the (325̄1)-twin boundary in A3-structured Zr was studied in DFT-r2SCAN (remark: not checked against measurements; r2SCAN puts another bulk phase lower; may depend on the cell's size), where its W_sep equals 2.94 J/m².